First-principles data

According to r2SCAN+rVV10, Hf0.5Zr0.5O2:Sc (Pca2₁, 6.25% cation-site substitution, 1.56% of O sites vacant for charge balance) ((001) film, 0% epitaxial strain, one Hf15Zr15Sc2O63 SQS supercell) has an average Bader charge of Sc of 2.12 e, an average Bader charge of Hf of 2.73 e, an average Bader charge of Zr of 2.69 e and an average Bader charge of O of -1.36 e.
According to HSE06 on r2SCAN geometries, B replacing Al at the I1 fault, (0001) plane, in AlN (P63mc, No. 186) (in the q = 0 charge state) (remark: not checked against measurements) has an E_seg at the site nearest the fault plane, negative for binding of 0.071 eV and a segregation energy at the lowest-energy site near the fault (negative = bound) of -0.003 eV.
At the RPBE//r2SCAN+rVV10 level, the reaction O-H* + SiH2Cl2 → O-SiH2Cl* + HCl (first ligand exchange) on OH-covered wurtzite ZnO(0001) with 5.6 bridging OH groups per nm² (1.08 nm² simulation cell) (remark: not checked against measurements; a more strongly bound state lies off this path; the polar slab has an unscreened field) shows a reactant adsorption energy (negative if bound) of -0.37 eV.
According to rev-vdW-DF2//r2SCAN+rVV10, the H2S/monoclinic HfO2(001) adsorption system, bare surface (coverage 0.95 × 10¹⁴ cm⁻², molecular state) (remark: not checked against measurements; the surface is metastable, as it has a lower form; at best metastable, as a reacted form is lower in r2SCAN+rVV10) has an E_ads (negative for stable adsorption) of -0.92 eV.
At the r2SCAN on HSE06 geometries level, N at an interstitial site in ZnGaInO4 (P2/m, No. 10) (ordered Ga/Zn rows, net charge +1, S = 1 spin state, roughly Cs-symmetric) (remark: such values missed their lab check; this charge is never the stable one; not corrected for spin contamination; values under 150 MHz may be the supercell's) shows a DSS of 33519 MHz and a spin-spin ZFS parameter abs(ESS) of 147 MHz.
At the RPBE//rev-vdW-DF2 level, the reaction Ru(EtCp)2* + O* → Ru(cyclo[C(CHCH3)CHCHCHCH])(EtCp)* + OH* on Ru(10-11) (remark: a lower path, on which other bonds change too, may exist; the barrier may be too low, as DFT didn't follow the whole path) shows an activation barrier with respect to the separately adsorbed reactants of 1.74 eV.
At the r2SCAN with HSE06 band edges level, a P-on-In substitution in Al7InN8 (Cm, No. 8) (ordered alloy, chemical potentials referenced to the elemental phases) (remark: not checked against measurements) shows a formation energy (EF = Eg/2) of -1.39 eV and a defect charge state q (EF at midgap) of 2 e.
At the HSE06 hybrid DFT level, hexagonal wurtzite GaN containing scandium on 50% of cation sites, arranged as whole columns along [0001] (σ = 0, Ga24Sc24N48 supercell) shows a lattice parameter a of 3.376 angstrom and a lattice parameter c of 5.157 angstrom.
According to DFT-LDA, wurtzite AlN with Ca on 4.17% of the cation sites and Sn on 4.17% of the cation sites (stress-free, one quasi-random Al44Ca2Sn2N48 cell, single domain) (remark: not checked against measurements) has an elastic tensor component C11 of 363 GPa, an elastic tensor component C12 of 139 GPa, an elastic tensor component C13 of 115 GPa, an elastic tensor component C33 of 335 GPa and an elastic tensor component C44 of 105 GPa.
At the DFT-LDA level, CaTiO3 (perovskite, 8 f.u.) with 1 Y-for-Ti and 1 Ta-for-Ti substitutions (zero-stress geometry in P1, lowest-energy atomic arrangement found, axes chosen so that apc ≤ bpc ≤ cpc) (remark: the same calculation in r2SCAN+rVV10 missed its lab check; the cell is polar, so this may be a frozen ferroelectric's response) shows a soft-mode frequency ωs in the a direction of 100 cm-1, a soft phonon frequency for polarization along b of 69 cm-1, a soft-mode frequency (E ∥ c) of 125 cm-1, a soft-mode dielectric strength normalised to the sum over all polar phonons (E ∥ a) of 0.31, a fraction of the b-axis ionic permittivity due to the soft mode of 0.51 and a fraction of the c-axis ionic permittivity due to the soft mode of 0.12.
At the r2SCAN+rVV10//rev-vdW-DF2 level, Pt(MeCp)(CH2)(CH3)2 adsorbed on Si-terminated PtSi(011) (axes b < a < c) (remark: the same calculation in rev-vdW-DF2 missed its lab check) shows a formation energy, ΔE_form, using solid Pt, CH4 gas and H2 gas as references of 8.07 eV.
According to r2SCAN-D4//ωB97X-D3(BJ), gaseous GaMeF (name: fluoro(methyl)gallium) (remark: not checked against measurements) has an ionisation energy (vertical) of 8.46 eV, an IP_ad of 7.40 eV, an electron affinity at the fixed neutral geometry of 1.16 eV, an EA_adiab of 1.52 eV and an anion vertical detachment energy of 1.73 eV.
At the LC-ωPBE-D3(BJ)/SMD//B3LYP-D4 level, the H3PO4-promoted aqueous-phase hydrolysis of the Si-N linkage in the Si(OH)3-NHBH2 cluster representing SiBN (reactants plus 3 explicit H2O, etchant conc. 1 M, direct non-adduct route) (remark: this method missed its lab check) shows a relative Gibbs energy of the pre-reactive complex (25 °C, separated reactants as zero) of 26.5 kJ/mol, a free-energy barrier from the separated reactants for Si–O bond formation and Si–N bond cleavage at 25 °C of 95.7 kJ/mol and a G(product complex) − G(separated reactants) at 25 °C of -15.3 kJ/mol.
At the r2SCAN-D4//ωB97X-D3(BJ) level, the gas-phase dissociative ionization e⁻ + HfCl3(OPh) → HfCl3 + OPh⁺ + 2 e⁻ (remark: not checked against measurements) shows a thermochemical reaction threshold ΔE(0 K) of 13.21 eV.
According to RPBE//rev-vdW-DF2, the reaction Al(N(CH3)2)2(acac)* → Al(N(CH3)2)2* + acac* on Al-terminated θ-CuAl2(001) (acac: acetylacetonate) (remark: the surface itself rearranges; DFT didn't follow the whole path) has a transition-state energy relative to the adsorbed reactant of 1.23 eV and an ETS − E(gas-phase reactant) of 0.60 eV.
At the DFT-LDA level, hexagonal AlN (layered, sheets fixed flat) with an average Sc cation-site occupancy of 41.7% and the dopants in successively filled adjacent layers perpendicular to c (σ = 0, Al28Sc20N48 supercell) shows a lattice parameter a of 3.478 angstrom and a lattice parameter c of 4.187 angstrom.
At the HSE06+D3(BJ)//r2SCAN+rVV10 level, a single Al adatom on bare α-Al2O3(0001) (unreacted with the surface) (remark: the same calculation in r2SCAN+rVV10 missed its lab check) shows an energy released on adsorbing a free atom from vacuum (positive if exothermic) of 2.71 eV.
At the HISS level, a native Si interstitial in beta-Si3N4 (total spin moment of 1 μB in the -3 charge state and 0 μB in the -4 charge state, with a metastable structure in the -3 charge state) (remark: an unsure charge correction; this method missed its lab check) shows a transition level ε(−4/−3) measured from the VBM of 5.65 eV and a transition level ε(−4/−3) measured down from the CBM of 0.98 eV.
According to r2SCAN-D4//ωB97X-D3(BJ), the gas-phase dissociative electron attachment e⁻ + GaCl2(OSiMe3) → GaCl(OSiMe3)⁻ + Cl (remark: not checked against measurements) has a thermochemical reaction threshold ΔE(0 K) of 1.41 eV.
According to DFT (PBEsol), In-doped wurtzite GaN with In on 8.33% of cation sites (fully relaxed, single Ga44In4N48 SQS) (remark: not checked against measurements) has a lattice parameter a of 3.212 angstrom and a lattice parameter c of 5.228 angstrom.
According to ωB97M-V//ωB97X-D3(BJ), gaseous ZrO (name: zirconium monoxide) has a Zr 4d AO contribution to the excess-electron MO (optimized anion) of 98 % and an excess-electron orbital RMS radius (optimised anion) of 1.4 angstrom.
According to r2SCAN meta-GGA, an O atom (bonded to 4 In; 3.66 Å from the defect) at an O vacancy (charge 0; the missing O was bonded to 2 In, 1 Ga and 1 Zn; nearest metals Zn at 1.5 Å, In at 1.9 Å, Ga at 2.5 Å, In at 2.6 Å and Zn at 3.1 Å) in amorphous mixed oxide of indium, gallium and zinc in the atomic proportions 2:1:2 (remark: not checked against measurements; a learned potential made the glass; with the core hole its sign may differ) has an O 1s XPS binding energy shift (initial-state approximation) referenced to the mean of all O sites in the defect-free film of 0.51 eV and an O 1s binding energy shift without final-state effects, relative to the same atom in the absence of the defect of -0.16 eV.
According to HSE06 on r2SCAN geometries, an In atom (neighbours O at 2.08, 2.09, 2.13, 2.18 and 2.20 Å; nearest metal Ga at 2.88 Å; 2.38 Å from the defect) at an O vacancy (charge +2; the missing O was bonded to 1 In and 2 Ga; nearest metals Ga at 2.0 Å, In at 2.4 Å, Ga at 2.5 Å, Ga at 3.4 Å and Ga at 3.7 Å) in amorphous In-Ga mixed oxide with a molar In-to-Ga ratio of 1:5 (remark: such values missed their lab check, which had only other elements; a learned potential made the glass; the structure isn't a minimum in HSE06; includes a lasting rearrangement of the glass) has a nuclear quadrupole interaction constant C_Q(¹¹⁵In) of 378 MHz and a quadrupolar asymmetry parameter ηQ of 0.51.
At the r2SCAN-D4//ωB97X-D3(BJ) level, gaseous Ni(OH)(acac)⁺ (doublet, cation of: (acetylacetonato)(hydroxo)nickel) (remark: a ground state's spin is unsure) shows an E_elec(S = 3/2) − E_elec(S = 1/2) of 0.05 eV.